Computed values

When Hf substituting for Ca (Hf_Ca) (next to 3 Ba, 1 Ca and 4 Sr) in rhombohedral Ca3Sr2Ba2 (R-3m) (1 in 12) is calculated with HSE06, the DOS within ~0.4 eV of EF is 1.191 states/eV per atom.
We ran r2SCAN+SOC on the (010) orthorhombic Sc2SbBi surface (Pbcm) (3.6 Å film) and found that its calculated direct band gap is 0.422 eV.
We ran DD-r2SCANH on Ca substituting for Mg (Ca_Mg) (site 2 of 2) in orthorhombic magnesium selenide (MgSe) (Pmmn) (1 in 24) and found that its calculated largest eigenvalue gap in the neighborhood of the Fermi level is 4.626 eV and its calculated E_gap (HOMO-LUMO) is 4.626 eV. Measurements on undoped MgSe (zincblende, F-43m) find a band gap of 4.0 eV.
When neutral Rb on the Au site (Rb_Au) in orthorhombic AuKRbP (Ama2) (32-atom cell, from the pure elements) is calculated with HSE06 (remark: doubtful: it includes the strain energy of another functional's geometry), the formation energy E_f is 2.42 eV.
We ran PBEsol on the (11-20) trigonal Al2In surface (P-3m1) (6.0 Å film) and found that its workfunction is 4.18 eV.
When a neutral Pd-site vacancy (V_Pd) (site 2 of 5) in tetragonal InPd14Mg (P4/mmm) (32-atom cell, from the pure elements) is calculated with r2SCAN, the formation energy E_f is 1.22 eV.
We ran r2SCAN on tetragonal SnGaMn (I4/mmm) (remark: doubtful) and found that its lowest Γ-point phonon frequency excluding acoustic modes (imaginary reported as negative) is 77.02 1/cm.
When hexagonal Ag6Sr2Ba (P6/mmm) is calculated with r2SCAN, the volume is 27.7 Å3/atom.